{"formula": "Nb4B2PtSe", "sg": "P-6m2", "xc": "MACE-MPA-0 (machine-learned potential)", "elastic modulus C44 [GPa]": 60.50, "νH": 0.308, "longitudinal wave velocity of the polycrystalline aggregate [km s⁻¹]": 4.877, "shear sound speed (polycrystalline) [km s⁻¹]": 2.571, "θD from elastic constants [K]": 346.6}
{"formula": "Pt2ScSi2", "sg": "I4/mmm", "xc": "GGA-PBEsol", "formation enthalpy [eV/atom]": -0.95}
{"formula": "Ti2RuO6", "sg": "P312", "case": "(0001)-plane biaxial strain: +1.5%", "xc": "PET-OMat-S (machine-learned potential)", "strain-induced change in total energy [meV per atom]": 4.556, "mean in-plane stress σ∥ (positive = tensile) [GPa]": 4.596}
{"formula": "MgAu5Zn2", "sg": "I4/mmm", "xc": "PET-MAD-S 1.6 (machine-learned potential)", "arithmetic mean of the Voigt and Reuss shear moduli [GPa]": 21.07, "Young's modulus E in the Hill approximation [GPa]": 59.36, "elastic modulus C11 [GPa]": 141.5, "elastic modulus C12 [GPa]": 83.79, "elastic modulus C13 [GPa]": 99.73, "elastic modulus C33 [GPa]": 125.2}